{"compound": "Hf4C2AsTe", "space_group": "#187", "method": "HSEsol", "volume per atom [Å3/atom]": 16.2}
{"compound": "Mg2BN2Cl", "space_group": "#15", "method": "DFT-PBEsol", "lowest zone-centre optic mode frequency (negative when imaginary) [cm^-1]": 55.27, "direction-averaged optical dielectric constant": 3.421, "n_avg (long-wavelength limit, mean over directions)": 1.850}
{"compound": "InCu2Sn4", "space_group": "#166", "system": "+1% (11-20) biaxial strain", "method": "PET-OMAD-S (machine-learned potential)", "lowest zone-centre optic mode frequency (negative when imaginary) [cm^-1]": 49.19}
{"compound": "Zn3GeAl", "space_group": "P63mc", "method": "DFT (LDA)", "remark": "doubtful: the k-mesh, or the interpolation on it, may be too coarse", "mean density of states in a window of roughly ±0.2 eV centred on E_F [states/eV per atom]": 0.295}
{"compound": "Mg3Zn5S5Se3", "space_group": "#156", "method": "DFT-PBEsol", "hole effective mass m_h* harmonically averaged over directions [m_0]": 0.391, "Hill shear modulus [GPa]": 24.80, "Hill-averaged Young's modulus [GPa]": 65.97, "elastic constant C11 [GPa]": 101.3, "elastic constant C12 [GPa]": 51.56}
{"compound": "Ag2CdPbTe4", "space_group": "#121", "method": "PET-OMat-S (machine-learned potential)", "elastic constant C44 [GPa]": 14.03, "VRH Poisson's ratio": 0.377, "longitudinal sound speed in the polycrystalline material [km/s]": 2.798, "polycrystalline shear wave velocity [km/s]": 1.243, "Debye characteristic temperature from elastic data [K]": 126.8}
{"compound": "MnRh2Al3", "space_group": "#123", "system": "+3% (110) biaxial strain", "method": "DFT-HSE06", "calculated energy band gap [eV]": 0.00}
{"compound": "Rh2AgCu3", "space_group": "#123", "method": "DFT-HSE06", "remark": "doubtful", "lowest zone-centre optic mode frequency (negative when imaginary) [cm^-1]": 76.33}